Calculated properties

Formula  System  Functional  Remark  Isotropic ⁶⁹Ga hyperfine interaction A$_{iso}$ [MHz]  Smallest-magnitude ⁶⁹Ga A-tensor principal value [MHz]  Intermediate-magnitude ⁶⁹Ga A-tensor principal component [MHz]  Principal ⁶⁹Ga hyperfine coupling constant of largest magnitude [MHz]
amorphous In-Ga oxide (In:Ga = 1:2)  Ga atom (neighbours O at 1.81, 1.86 and 1.89 Å; nearest metal Ga at 3.00 Å; 1.82 Å from the defect) with the most spin in its sphere at an O vacancy with one H 2.5 Å away (charge 0; as H on metal; the missing O was bonded to 1 In and 3 Ga; the metals nearest to the vacant site are Ga at 1.8 Å, Ga at 2.0 Å, Ga at 2.3 Å, In at 2.6 Å and Ga at 3.2 Å)  r2SCAN  not checked against measurements; a learned potential made the glass; this method's Ga and In couplings were 30 to 70% too small in two measured radicals; the isotropic part lacks core polarization; this form is never the stable one in HSE06  2089  2017  2018  2231
In-Ga-Zn oxide (amorphous, 1:4:1 metal atomic ratio)  Ga atom (neighbours O at 1.87, 1.89, 1.98 and 2.30 Å; nearest metal Ga at 3.13 Å; 1.72 Å from the defect) with the most spin in its sphere at an O vacancy (charge +1; the missing O was bonded to 2 Ga and 1 Zn; nearest metals Ga at 1.7 Å, Ga at 2.5 Å, Zn at 2.6 Å, Ga at 2.9 Å and Ga at 3.5 Å)  HSE06 on r2SCAN geometries  not checked against measurements; a learned potential made the glass; it may ionize in a larger cell; this method's Ga and In couplings were 30 to 70% too small in two measured radicals; the isotropic part lacks core polarization; this form is never the stable one in HSE06  3511  3446  3447  3638